Computed values

## InP (F-43m) with Ti on 3.12% of the In sites (6.1×10²⁰ cm⁻³), periodic array of neutral dopants, at the undoped r2SCAN+rVV10 lattice, site symmetry -42m, no spin-orbit coupling
TASK on r²SCAN geometries results
remark: not checked against measurements; another form is close in energy, and other methods may prefer it
mean energy of the 2nd-lowest spin-minority Ti d-like level in the CB above the VB edge: 2.79 eV
minimum of the second-lowest minority-spin Ti d-derived conduction-band level relative to the valence band maximum: 2.53 eV
top of the second-lowest minority-spin d level of Ti in the conduction band relative to E$_V$: 3.08 eV
filling of the second-lowest minority-spin Ti d level in the conduction band: 0.0 %
Ti-projected weight of the second-lowest minority-spin Ti d level in the conduction band: 44 %